We ran r²SCAN+rVV10 on Tl₄PaS₄ (space group C2/m) and found that its dNN(Pa–S) is 2.71 Å and its dNN(Tl–S) is 2.90 Å.